| Compound | Space group | System | Method | Result |
|---|---|---|---|---|
| MgTeMoO6 | - | V substituting for Mo in a sheet, 1 in 4 | HSE06 | calculated largest eigenvalue gap in the neighborhood of the Fermi level 2.841 eV; calculated highest occupied to lowest unoccupied eigenvalue gap 0.574 eV; net spin magnetization integrated over the cell 1 μB; highest spin magnetic moment among all atomic sites 0.483 μB |
| Mg5LaAg4 | P4/mmm | - | HSE06 | electronic DOS in a window of about ±0.2 eV centered on the Fermi energy 0.422 states/eV per atom |
| Pd2CuSn4 | C2/m | - | HSE12s | electronic DOS in a window of about ±0.4 eV centered on the Fermi energy 0.316 states/eV per atom |
| (11-20)-oriented MnFeNi2 surface | R3m | 7.3 Å thick | HSE06 | calculated energy gap 0.00 eV |